Simulation summary

Q: What does RPA@r2SCAN give for Li1 Na2 O3 in Cm (remark: doubtful: the cell and its end members may not have kept one structure)?
A: The alloy formation enthalpy from the C2/m parent compounds LiO and NaO is 33.19 meV atom⁻¹.